a Ge vacancy near the interface of pseudomorphic Si0.75Ge0.25 on Si(001), 4.9 Å into the Si0.75Ge0.25 from interface 1, at a site bonded to 1 Ge + 3 Si | HSE06 (remark: one site in one model; this method missed its lab check) | A_iso(29Si) of the atom with the highest spin population, q = +1: -261.1 MHz
O-site vacancy near the SiO2 (nitrided)/SiC (4H, polar faces) interface, 0.6 Å into the amorphous SiO2 from interface 2, the C face, (000-1), of 4H-SiC against nitrided SiO2, at a site bonded to 1 C + 1 Si | HSE06 (remark: one site in one model; this method missed its lab check) | A_iso(29Si) of the atom with the highest spin population, q = -1: -990.0 MHz
H_i near the SiO2/Si(001) interface in model 2, interface 2, 0.1 Å deep in Si, 2 bonded Si neighbours when charged +1, 1 when charged -1 | HSE06 (remark: one site in one model; this method missed its lab check) | A_iso(29Si) of the atom with the highest spin population, q = 0: -154.9 MHz
•Si≡Si_3 centre near the interface of Si(001)/SiO2/ZrO2, interface 4 (lower Si(001) face in contact with SiO2), 0.7 Å into the Si | HSE06 (remark: one site in one model; this method missed its lab check) | A_iso(29Si) of the atom with the highest spin population, q = 0: -262.2 MHz
N vacancy with added 2 H near the interface of Si3N4 on Si(001), d_int = 0.1 Å (in Si, from interface #1) | HSE06 (remark: one site in one model; this method missed its lab check) | A_iso(29Si) of the atom with the highest spin population, q = 0: -280.5 MHz
an N vacancy near the interface of Si3N4 on the polar faces of Al0.25Ga0.75N, 5.3 Å into the amorphous Si3N4 from interface 2, the N face, (000-1), of Al0.25Ga0.75N against Si3N4, at a site bonded to 3 Si | HSE06 (remark: one site in one model; this method missed its lab check) | A_iso(29Si) of the atom with the highest spin population, q = +2: -832.9 MHz
Si dangling bond with two N and one O back bonds near the Si(001)/Si4O5N2 interface, 4.1 Å into the a-Si4O5N2 from interface 1 | HSE06 (remark: one site in one model; this method missed its lab check) | A_iso(29Si) of the atom with the highest spin population, q = 0: -1045.5 MHz
Si3≡Si• dangling bond near the Si2N2O/Si(001) interface, d_int = 1.0 Å (in Si, from interface #2) | HSE06 (remark: one site in one model; this method missed its lab check) | A_iso(29Si) of the atom with the highest spin population, q = 0: -271.8 MHz
O vacancy near the interface of monoclinic HfO2(001) on amorphous SiO2, site in the amorphous SiO2 film, 6.2 Å off interface 1, CN = 2 (Si) | HSE06 (remark: one site in one model; this method missed its lab check) | A_iso(29Si) of the atom with the highest spin population, q = +1: -246.2 MHz
N vacancy near the Si3N4/GaN interface, polar faces of GaN, interface 1 between GaN (Ga face, (0001)) and amorphous Si3N4, 3.4 Å into the Si3N4, 3 Si nearest neighbours | HSE06 (remark: one site in one model; this method missed its lab check) | A_iso(29Si) of the atom with the highest spin population, q = 0: -382.2 MHz
a Si dangling bond (backed by three C) near the interface of Al2O3 on 4H-SiC(0001), 0.9 Å into the 4H-SiC from interface 1, the Si face, (0001), of 4H-SiC against Al2O3 | HSE06 (remark: one site in one model; this method missed its lab check) | A_iso(29Si) of the atom with the highest spin population, q = 0: -514.4 MHz
an O vacancy near the interface of amorphous SiO2 on amorphous InGaZnO4, 3.2 Å into the amorphous SiO2 from interface 1, at a site bonded to 2 Si | HSE06 (remark: one site in one model; this method missed its lab check) | A_iso(29Si) of the atom with the highest spin population, q = +1: -213.5 MHz